Relaxed structures from a DFT study of Si on C's site at the Si core of the Frank partial of vacancy type in SiC (P63mc)

They can include metastable forms and reference structures, such as a clean host or a free molecule. Learned potentials proposed many of the starting structures, and made any amorphous part.

The defect in the dipole's cell (C359Si361), relaxed in r2SCAN:
720
Lattice="15.9459 -19.0004 0.0069 16.0182 19.0004 0.1043 0 0 12.3107" pbc="T T T"
Si 19.47 -8.44 0.046
C 14.192 -6.483 0.047
C 21.251 -9 0.052
Si 24.792 -8.06 0.067
C 19.471 -6.556 0.066
Si 15.977 -5.929 0.063
Si 21.223 -5.882 0.068
C 16.022 -4.059 0.096
C 21.224 -4.024 0.08
C 10.707 -3.705 0.065
Si 17.784 -3.441 0.099
Si 12.545 -3.334 0.098
C 17.86 -1.568 0.131
Si 16.123 -0.936 0.147
Si 21.286 -0.938 0.093
Si 27.853 -0.302 0.099
C 8.992 2.863 0.119
C 19.489 3.419 0.135
Si 21.25 3.988 0.124
Si 16.033 4.053 0.142
C 10.692 5.601 0.114
Si 7.122 5.743 0.067
C 21.279 5.848 0.1
C 16.014 5.926 0.116
Si 12.461 6.369 0.115
Si 17.775 6.567 0.107
C 7.129 7.649 0.065
C 12.471 8.246 0.096
C 17.773 8.458 0.087
Si 10.662 8.673 0.087
Si 15.996 9.071 0.089
C 10.662 10.553 0.07
C 12.689 -1.51 0.178
Si 10.979 -0.87 0.229
C 16.122 0.929 0.178
C 21.187 0.897 0.207
Si 14.387 1.549 0.198
Si 19.489 1.547 0.175
C 14.295 3.408 0.155
Si 10.737 3.743 0.151
C 11.044 0.918 0.289
Si 9.224 1.024 0.397
Si 6.361 0.231 1.227
C 7.998 -3.316 1.408
Si 4.46 -2.305 1.425
C 4.501 -0.357 1.353
C 16.803 -16.743 1.481
C 18.629 -14.195 1.524
C 13.266 -13.987 1.511
Si 15.057 -13.458 1.52
C 15.056 -11.547 1.545
C 9.731 -11.086 1.52
Si 13.295 -10.806 1.537
C 7.945 -8.383 1.502
Si 11.515 -8.139 1.539
C 6.165 -5.673 1.479
Si 7.969 -5.222 1.464
C 2.632 -2.903 1.456
Si 0.827 0.327 1.454
C 23.903 0.741 1.469
C 6.356 2.285 1.482
Si 2.68 2.883 1.477
Si 20.415 -13.518 1.55
C 20.406 -11.589 1.575
Si 18.613 -10.994 1.563
C 18.597 -9.097 1.58
C 13.268 -8.918 1.554
C 23.923 -8.758 1.604
Si 16.829 -8.455 1.576
Si 22.119 -8.308 1.595
C 16.838 -6.567 1.599
C 22.116 -6.436 1.606
C 11.518 -6.259 1.556
Si 18.603 -5.942 1.608
Si 13.337 -5.828 1.588
Si 23.866 -5.701 1.6
C 18.633 -4.07 1.633
C 13.393 -3.98 1.632
C 23.833 -3.865 1.596
Si 15.177 -3.418 1.641
Si 20.383 -3.419 1.632
Si 9.816 -3.009 1.607
C 29.132 -3.006 1.617
Si 25.467 -2.891 1.589
Si 23.923 -1.081 1.55
C 30.956 -0.3 1.592
C 27.423 2.7 1.601
Si 29.241 3.092 1.589
Si 8.042 3.306 1.632
C 22.122 3.306 1.647
Si 23.905 3.769 1.578
C 8.033 5.216 1.618
C 23.941 5.629 1.596
C 18.646 5.926 1.648
Si 25.756 6.021 1.608
Si 9.78 6.093 1.645
Si 20.42 6.503 1.636
C 9.799 7.975 1.629
Si 7.983 8.367 1.608
C 15.127 8.416 1.632
C 20.421 8.387 1.619
Si 23.995 8.728 1.61
Si 13.332 8.932 1.631
Si 18.659 9.073 1.622
C 13.323 10.83 1.615
C 18.645 10.972 1.608
Si 11.512 11.285 1.611
Si 22.203 11.417 1.603
Si 16.861 11.626 1.609
C 11.496 13.195 1.601
C 16.844 13.55 1.594
Si 13.233 14.043 1.614
Si 18.641 14.171 1.584
Si 14.985 16.746 1.576
C 15.271 -1.554 1.685
C 20.468 -1.556 1.663
Si 13.546 -0.916 1.715
Si 18.715 -0.944 1.676
C 13.567 0.925 1.748
C 18.693 0.921 1.729
Si 22.146 1.442 1.7
Si 16.957 1.559 1.719
C 11.682 3.319 1.701
C 16.899 3.435 1.684
Si 13.412 3.987 1.69
Si 18.646 4.05 1.673
C 13.375 5.837 1.658
Si 15.129 6.531 1.651
C 9.949 -1.178 1.798
Si 11.829 1.505 1.802
Si 27.154 0.809 1.922
C 8.765 -0.069 2.046
C 7.285 -0.56 2.614
Si 7.181 -2.509 2.903
Si 3.582 0.306 2.931
Si 25.035 1.24 2.852
C 14.071 -16.668 3.022
Si 15.897 -16.083 3.027
Si 8.847 -7.844 3.041
C 8.832 -5.946 3.02
Si 5.313 -4.947 3.011
C 5.347 -3.003 2.974
C 1.746 -0.323 2.979
C 3.599 2.239 3.007
Si 5.413 2.908 3.031
C 15.93 -14.158 3.055
Si 17.726 -13.549 3.068
Si 12.405 -13.261 3.054
C 17.724 -11.632 3.096
C 12.395 -11.357 3.074
Si 15.951 -10.959 3.091
Si 21.267 -10.888 3.122
Si 10.64 -10.557 3.063
C 15.937 -9.066 3.11
C 21.252 -9 3.128
C 10.602 -8.668 3.071
Si 14.179 -8.359 3.101
Si 19.471 -8.439 3.125
Si 24.798 -8.045 3.139
C 19.473 -6.555 3.144
C 14.193 -6.483 3.125
C 24.797 -6.17 3.136
Si 15.978 -5.929 3.142
Si 21.225 -5.88 3.149
Si 10.659 -5.567 3.094
Si 26.515 -5.256 3.131
C 10.707 -3.705 3.143
C 26.478 -3.3 3.12
Si 28.179 -2.332 3.131
Si 30.023 0.372 3.132
C 24.757 3.071 3.103
Si 26.586 3.432 3.145
C 5.39 4.871 3.082
Si 7.122 5.743 3.145
Si 23.083 6.323 3.137
C 7.129 7.649 3.144
C 23.08 8.201 3.146
C 10.662 10.556 3.148
C 21.306 10.846 3.143
Si 19.541 11.584 3.143
C 14.159 13.467 3.148
C 19.53 13.505 3.126
Si 15.935 14.18 3.133
C 15.912 16.113 3.118
Si 17.738 16.751 3.1
C 16.023 -4.06 3.175
C 21.231 -4.022 3.167
Si 17.785 -3.442 3.178
Si 22.967 -3.359 3.157
Si 12.545 -3.335 3.176
C 17.862 -1.57 3.213
C 23.083 -1.506 3.166
Si 16.125 -0.938 3.225
Si 21.334 -0.942 3.221
C 28.19 -0.235 3.194
C 8.992 2.864 3.196
C 14.297 3.407 3.232
C 19.511 3.412 3.209
Si 10.736 3.743 3.228
Si 21.275 3.962 3.19
Si 16.035 4.053 3.218
C 26.618 5.315 3.16
C 10.692 5.601 3.192
C 21.289 5.831 3.166
C 16.014 5.926 3.193
Si 12.46 6.37 3.193
Si 17.774 6.566 3.183
C 12.47 8.248 3.174
C 17.772 8.458 3.164
Si 10.661 8.675 3.166
Si 21.325 8.954 3.152
Si 15.996 9.071 3.167
C 15.98 10.972 3.151
Si 14.181 11.536 3.154
C 12.688 -1.51 3.255
Si 10.978 -0.87 3.307
C 16.124 0.926 3.256
C 21.368 0.902 3.299
Si 14.389 1.548 3.275
Si 19.584 1.543 3.256
C 11.043 0.918 3.366
Si 9.224 1.024 3.474
Si 6.362 0.23 4.306
C 4.503 -0.357 4.434
Si 7.969 -5.221 4.541
C 7.998 -3.316 4.486
C 2.633 -2.903 4.536
Si 4.461 -2.305 4.504
Si 0.816 0.326 4.53
C 25.333 0.387 4.511
C 16.799 -16.748 4.561
C 18.627 -14.198 4.603
C 13.244 -14.023 4.587
Si 15.043 -13.478 4.598
Si 20.413 -13.518 4.628
C 15.048 -11.561 4.623
C 9.731 -11.079 4.602
Si 18.612 -10.996 4.642
Si 13.293 -10.808 4.619
C 13.268 -8.919 4.634
C 7.945 -8.381 4.579
Si 11.515 -8.139 4.617
C 11.518 -6.259 4.633
C 6.165 -5.673 4.557
Si 24.212 -1.126 4.626
C 6.356 2.285 4.56
Si 2.677 2.881 4.556
Si 23.906 3.783 4.646
C 20.405 -11.589 4.653
C 18.598 -9.098 4.659
C 23.925 -8.752 4.679
Si 16.83 -8.454 4.655
Si 22.117 -8.314 4.673
C 16.84 -6.567 4.678
C 22.114 -6.449 4.685
Si 18.605 -5.941 4.687
Si 13.337 -5.828 4.667
Si 23.865 -5.731 4.684
C 18.635 -4.069 4.712
C 13.393 -3.98 4.71
C 23.841 -3.921 4.685
Si 15.176 -3.418 4.719
Si 20.383 -3.414 4.713
Si 9.815 -3.009 4.685
Si 25.484 -2.986 4.676
C 29.12 -2.937 4.671
C 30.939 -0.301 4.661
Si 27.259 0.506 4.668
C 27.387 2.536 4.661
Si 29.209 3.039 4.67
Si 8.042 3.306 4.71
C 22.114 3.347 4.741
Si 18.651 4.048 4.744
C 8.034 5.215 4.696
C 23.944 5.64 4.663
C 13.375 5.837 4.735
C 18.647 5.925 4.72
Si 25.758 6.031 4.692
Si 9.78 6.093 4.723
Si 15.128 6.532 4.728
Si 20.422 6.499 4.703
C 9.799 7.976 4.707
Si 7.984 8.369 4.684
C 15.125 8.418 4.709
C 20.422 8.384 4.691
Si 23.995 8.731 4.686
Si 13.33 8.935 4.709
Si 18.659 9.072 4.698
C 13.318 10.835 4.692
C 18.645 10.972 4.685
Si 11.51 11.298 4.681
Si 22.203 11.418 4.68
Si 16.862 11.628 4.686
C 11.493 13.222 4.667
C 16.846 13.551 4.673
Si 13.222 14.081 4.673
Si 18.642 14.172 4.663
Si 14.987 16.757 4.657
C 15.27 -1.555 4.762
C 20.467 -1.551 4.751
Si 13.545 -0.916 4.791
Si 18.719 -0.943 4.755
C 13.567 0.925 4.823
C 18.72 0.923 4.786
Si 16.972 1.559 4.782
C 11.682 3.319 4.778
C 16.904 3.435 4.756
Si 13.412 3.987 4.766
C 9.948 -1.179 4.875
Si 11.828 1.505 4.879
Si 22.208 1.5 4.919
C 8.765 -0.069 5.123
C 7.286 -0.561 5.692
Si 24.491 1.261 5.922
Si 7.182 -2.51 5.981
Si 3.578 0.305 6.008
C 14.054 -16.687 6.102
Si 15.885 -16.094 6.105
C 15.921 -14.169 6.133
Si 17.72 -13.554 6.145
Si 12.387 -13.286 6.129
Si 10.639 -10.554 6.141
C 10.602 -8.666 6.15
Si 8.847 -7.843 6.118
C 8.831 -5.946 6.097
Si 5.314 -4.947 6.089
C 5.348 -3.004 6.052
C 1.735 -0.325 6.055
C 3.596 2.237 6.086
Si 5.412 2.907 6.109
C 17.72 -11.636 6.173
C 12.386 -11.373 6.151
Si 15.946 -10.965 6.168
Si 21.267 -10.89 6.2
C 15.936 -9.071 6.187
C 21.252 -9.003 6.207
Si 14.179 -8.36 6.18
Si 19.473 -8.438 6.203
Si 24.801 -8.052 6.221
C 19.477 -6.551 6.222
C 14.193 -6.483 6.204
C 24.803 -6.184 6.22
Si 15.978 -5.928 6.219
Si 21.232 -5.874 6.225
Si 10.659 -5.568 6.172
Si 26.52 -5.271 6.219
C 21.245 -4.008 6.242
C 10.706 -3.705 6.22
Si 22.985 -3.332 6.215
C 26.491 -3.337 6.215
Si 28.166 -2.339 6.208
C 23.145 -1.436 6.193
C 28.099 -0.276 6.189
Si 29.988 0.356 6.192
C 24.711 3.086 6.172
Si 26.552 3.336 6.2
C 5.389 4.87 6.16
C 26.605 5.261 6.22
Si 7.122 5.743 6.222
C 21.279 5.849 6.244
Si 23.077 6.33 6.207
C 7.129 7.65 6.22
C 23.078 8.206 6.22
C 17.771 8.459 6.24
Si 10.663 8.675 6.242
Si 21.323 8.956 6.227
Si 15.994 9.073 6.243
C 10.666 10.557 6.223
C 21.305 10.846 6.22
C 15.976 10.977 6.228
Si 14.176 11.546 6.226
Si 19.54 11.585 6.22
C 14.149 13.488 6.214
C 19.531 13.505 6.204
Si 15.932 14.184 6.209
C 15.908 16.115 6.197
Si 17.734 16.75 6.179
C 16.023 -4.059 6.252
Si 17.785 -3.44 6.254
Si 12.544 -3.334 6.253
C 17.86 -1.567 6.287
C 12.686 -1.51 6.332
Si 16.124 -0.937 6.3
Si 21.35 -0.922 6.287
C 16.13 0.928 6.322
Si 14.392 1.549 6.347
Si 19.544 1.547 6.342
C 8.992 2.863 6.274
C 14.297 3.408 6.307
C 19.497 3.418 6.287
Si 10.736 3.743 6.305
Si 21.254 3.987 6.271
Si 16.036 4.053 6.292
C 10.692 5.601 6.269
C 16.014 5.926 6.268
Si 12.461 6.369 6.27
Si 17.774 6.567 6.257
C 12.47 8.246 6.251
Si 10.977 -0.87 6.384
C 11.042 0.918 6.443
C 21.279 0.91 6.408
Si 9.223 1.024 6.551
Si 6.362 0.23 7.383
C 4.503 -0.358 7.51
C 25.253 0.455 7.527
C 16.791 -16.752 7.638
C 6.165 -5.674 7.635
Si 7.969 -5.222 7.619
C 7.998 -3.317 7.564
C 2.632 -2.904 7.613
Si 4.461 -2.306 7.581
Si 0.799 0.323 7.603
C 6.356 2.284 7.637
Si 2.672 2.877 7.633
C 18.623 -14.201 7.68
C 13.236 -14.03 7.664
Si 15.036 -13.484 7.675
Si 20.411 -13.52 7.706
C 15.044 -11.566 7.7
C 20.403 -11.592 7.73
C 9.73 -11.084 7.673
Si 18.61 -10.998 7.718
Si 13.288 -10.815 7.694
C 18.597 -9.099 7.735
C 13.266 -8.924 7.71
Si 16.829 -8.456 7.731
C 7.945 -8.381 7.656
Si 22.118 -8.314 7.749
Si 11.515 -8.139 7.695
C 11.518 -6.259 7.711
Si 13.336 -5.828 7.744
Si 24.216 -1.112 7.701
C 30.902 -0.306 7.732
Si 27.19 0.532 7.657
C 27.366 2.532 7.729
Si 29.191 3.032 7.744
Si 23.872 3.809 7.716
C 23.932 5.655 7.736
C 16.844 13.551 7.749
Si 18.641 14.171 7.739
Si 14.974 16.753 7.735
C 23.925 -8.757 7.757
C 16.84 -6.568 7.755
C 22.115 -6.447 7.761
Si 18.605 -5.94 7.763
Si 23.865 -5.726 7.755
C 18.636 -4.068 7.786
C 13.392 -3.98 7.787
C 23.839 -3.907 7.752
Si 15.174 -3.417 7.795
Si 20.386 -3.412 7.785
Si 9.815 -3.009 7.763
Si 25.488 -2.984 7.756
C 29.11 -2.939 7.751
C 15.267 -1.554 7.836
C 20.475 -1.551 7.815
Si 18.718 -0.941 7.826
Si 8.043 3.306 7.787
C 16.895 3.437 7.833
C 22.085 3.368 7.817
Si 13.413 3.987 7.842
Si 18.64 4.054 7.821
C 8.034 5.215 7.773
C 13.376 5.837 7.812
C 18.643 5.93 7.798
Si 25.752 6.021 7.755
Si 9.781 6.092 7.8
Si 15.129 6.532 7.805
Si 20.415 6.512 7.78
C 9.8 7.975 7.783
Si 7.984 8.366 7.761
C 15.127 8.417 7.786
C 20.419 8.393 7.769
Si 23.994 8.73 7.761
Si 13.332 8.933 7.785
Si 18.657 9.075 7.775
C 13.32 10.832 7.766
C 18.643 10.974 7.762
Si 11.512 11.291 7.761
Si 22.202 11.417 7.757
Si 16.86 11.629 7.763
C 11.496 13.208 7.752
Si 13.219 14.079 7.751
Si 13.543 -0.915 7.867
C 13.567 0.926 7.896
C 18.687 0.924 7.868
Si 16.952 1.56 7.862
C 11.682 3.319 7.855
C 9.949 -1.178 7.953
Si 11.828 1.506 7.954
Si 22.148 1.521 7.988
C 8.766 -0.069 8.201
C 7.286 -0.56 8.77
Si 24.415 1.295 8.963
C 5.348 -3.004 9.129
Si 7.181 -2.51 9.059
C 1.735 -0.326 9.123
Si 3.577 0.304 9.081
C 14.043 -16.685 9.177
Si 15.88 -16.095 9.182
C 15.918 -14.169 9.21
Si 17.718 -13.555 9.222
Si 12.383 -13.285 9.205
C 12.385 -11.373 9.229
Si 15.945 -10.966 9.244
Si 10.638 -10.559 9.217
C 10.601 -8.669 9.226
Si 8.846 -7.845 9.196
C 8.831 -5.947 9.175
Si 10.659 -5.568 9.25
Si 5.313 -4.948 9.167
C 28.033 -0.25 9.202
C 3.596 2.237 9.161
Si 5.412 2.907 9.185
C 24.685 3.107 9.234
C 5.389 4.869 9.236
C 17.719 -11.636 9.25
Si 21.267 -10.89 9.276
C 15.935 -9.071 9.263
C 21.251 -9.003 9.283
Si 14.178 -8.361 9.255
Si 19.472 -8.439 9.279
Si 24.8 -8.055 9.296
C 19.475 -6.552 9.298
C 14.192 -6.485 9.28
C 24.799 -6.187 9.292
Si 15.977 -5.929 9.295
Si 21.23 -5.877 9.3
Si 26.517 -5.282 9.299
C 16.02 -4.06 9.328
C 21.239 -4.013 9.315
C 10.706 -3.705 9.298
Si 17.781 -3.441 9.329
Si 12.545 -3.334 9.331
Si 22.976 -3.337 9.284
C 26.479 -3.348 9.298
Si 28.143 -2.345 9.284
C 23.13 -1.444 9.257
Si 29.953 0.365 9.264
Si 26.528 3.369 9.253
Si 21.233 4.008 9.346
C 26.596 5.276 9.288
C 10.693 5.601 9.346
Si 7.122 5.742 9.299
C 16.014 5.927 9.347
C 21.272 5.863 9.321
Si 23.072 6.339 9.286
Si 12.462 6.369 9.347
Si 17.774 6.568 9.337
C 7.129 7.648 9.297
C 12.472 8.246 9.328
C 23.077 8.212 9.298
C 17.773 8.46 9.319
Si 10.663 8.672 9.319
Si 21.322 8.957 9.307
Si 15.996 9.071 9.321
C 10.665 10.551 9.3
C 21.304 10.847 9.298
C 15.979 10.972 9.305
Si 14.179 11.536 9.3
Si 19.539 11.585 9.298
C 14.154 13.47 9.282
C 19.53 13.505 9.281
Si 15.931 14.18 9.285
C 15.903 16.113 9.273
Si 17.731 16.748 9.254
C 17.851 -1.569 9.355
C 12.688 -1.509 9.41
Si 16.118 -0.936 9.374
Si 21.337 -0.925 9.357
C 16.113 0.929 9.4
Si 14.383 1.549 9.425
Si 19.513 1.551 9.416
C 8.993 2.864 9.352
C 14.294 3.408 9.386
C 19.483 3.423 9.364
Si 10.737 3.743 9.383
Si 16.032 4.055 9.371
Si 10.979 -0.87 9.462
C 11.045 0.918 9.52
C 21.244 0.911 9.476
Si 9.225 1.024 9.629
Si 6.361 0.23 10.46
C 7.998 -3.316 10.642
C 4.5 -0.358 10.586
C 25.102 0.493 10.577
Si 27.007 0.655 10.588
C 16.797 -16.747 10.712
C 13.234 -14.025 10.742
C 7.944 -8.383 10.735
C 6.165 -5.674 10.713
Si 7.969 -5.222 10.697
C 2.631 -2.904 10.689
Si 4.46 -2.306 10.658
Si 0.81 0.325 10.668
C 6.356 2.284 10.715
Si 2.677 2.88 10.707
C 18.627 -14.198 10.756
Si 15.038 -13.479 10.753
Si 20.414 -13.519 10.782
C 15.045 -11.562 10.779
C 20.405 -11.59 10.807
C 9.731 -11.085 10.752
Si 18.612 -10.995 10.794
Si 13.289 -10.812 10.771
C 18.598 -9.098 10.811
C 13.266 -8.922 10.787
C 23.923 -8.759 10.834
Si 16.829 -8.455 10.807
Si 22.116 -8.316 10.826
Si 11.514 -8.14 10.772
C 16.838 -6.568 10.831
C 22.111 -6.45 10.837
C 11.517 -6.26 10.789
Si 18.602 -5.943 10.839
Si 13.336 -5.828 10.821
Si 23.861 -5.733 10.828
C 23.831 -3.918 10.82
Si 9.816 -3.009 10.84
Si 25.478 -2.995 10.839
C 29.114 -2.993 10.809
Si 24.175 -1.127 10.775
C 30.919 -0.302 10.791
C 27.341 2.583 10.774
Si 29.188 3.039 10.817
Si 23.865 3.82 10.79
C 23.93 5.662 10.815
Si 25.752 6.022 10.836
Si 7.984 8.365 10.838
Si 23.994 8.728 10.842
C 13.322 10.829 10.844
C 18.644 10.973 10.841
Si 11.511 11.283 10.838
Si 22.202 11.416 10.836
Si 16.86 11.627 10.841
C 11.491 13.195 10.832
C 16.843 13.55 10.826
Si 13.225 14.047 10.815
Si 18.64 14.171 10.817
Si 14.97 16.746 10.814
C 18.629 -4.072 10.862
C 13.393 -3.98 10.865
Si 15.176 -3.417 10.873
Si 20.374 -3.42 10.856
C 15.271 -1.553 10.916
C 20.441 -1.561 10.87
Si 13.545 -0.915 10.947
Si 18.698 -0.941 10.895
C 18.661 0.925 10.94
Si 16.937 1.561 10.938
Si 8.043 3.306 10.865
C 11.682 3.319 10.934
C 16.892 3.438 10.914
C 22.068 3.392 10.882
Si 13.412 3.987 10.922
Si 18.638 4.055 10.904
C 8.034 5.215 10.851
C 13.376 5.837 10.891
C 18.643 5.93 10.879
Si 9.781 6.092 10.878
Si 15.13 6.531 10.884
Si 20.418 6.508 10.867
C 9.8 7.974 10.861
C 15.128 8.416 10.865
C 20.421 8.39 10.851
Si 13.333 8.932 10.863
Si 18.658 9.074 10.855
C 9.949 -1.178 11.031
C 13.567 0.926 10.979
Si 11.828 1.506 11.034
Si 22.073 1.546 11.037
C 8.766 -0.069 11.279
C 7.285 -0.56 11.847
Si 24.233 1.349 12.01
Si 7.181 -2.509 12.136
Si 5.313 -4.947 12.245
C 5.347 -3.003 12.207
C 1.733 -0.324 12.202
Si 3.577 0.306 12.159
C 3.597 2.239 12.238
C 14.086 -16.635 12.252
Si 15.906 -16.067 12.256
C 15.934 -14.149 12.286
Si 17.728 -13.544 12.298
Si 12.389 -13.277 12.286
C 17.726 -11.629 12.327
C 12.387 -11.367 12.307
Si 15.951 -10.959 12.32
Si 10.639 -10.558 12.295
C 15.937 -9.067 12.339
C 10.601 -8.669 12.304
Si 14.179 -8.358 12.332
Si 8.847 -7.845 12.274
C 8.831 -5.946 12.253
Si 10.659 -5.568 12.327
Si 22.954 -3.356 12.346
C 23.046 -1.5 12.285
Si 5.412 2.908 12.263
C 24.702 3.109 12.302
Si 26.542 3.358 12.342
C 5.39 4.87 12.314
C 15.908 16.111 12.348
Si 17.734 16.75 12.331
Si 21.267 -10.888 12.355
C 24.783 -6.196 12.374
Si 26.492 -5.32 12.383
C 26.432 -3.429 12.383
Si 28.133 -2.584 12.379
Si 30.093 0.424 12.362
C 26.603 5.272 12.374
Si 23.079 6.325 12.375
C 23.08 8.202 12.381
Si 21.324 8.954 12.388
C 21.306 10.845 12.377
C 15.979 10.972 12.384
Si 14.179 11.536 12.382
Si 19.54 11.584 12.376
C 14.152 13.474 12.369
C 19.53 13.505 12.359
Si 15.931 14.179 12.363
